DFT results

Task: estimate the rev-vdW-DF2 result for a neutral Te vacancy (site 3 of 5) in Sc2MnGeTe5 (P3m1) (36-atom cell) (remark: doubtful: the moment doesn't fit the electron count, so bands are partly filled on this k-mesh).
Answer: net spin magnetisation per cell 18.22 μB and maximum atom-resolved spin moment 4.046 μB

Task: estimate the DFT (r2SCAN) result for a neutral N vacancy (next to 1 Al and 3 Ga) in GaAl2N3 (P3m1) (24-atom cell) (remark: doubtful).
Answer: net spin magnetisation per cell 0.125 μB and maximum atom-resolved spin moment 0.017 μB

Task: estimate the DFT (LDA) result for substitutional phosphorus on the sulfur site (P_S) (next to 1 Sn and 2 Zr) in a sheet of ZrSn2S6 (x_P = 8.33%).
Answer: net spin magnetisation per cell 1 μB and maximum atom-resolved spin moment 0.256 μB

Q: What does PBE+D3(BJ) give for substitutional chlorine on the selenium site (Cl_Se) (site 1 of 2) in tungsten sulfide selenide (No. 187) (x_Cl = 25%) (remark: doubtful)?
A: The net spin magnetisation per cell is 0.114 μB and the maximum atom-resolved spin moment is 0.075 μB.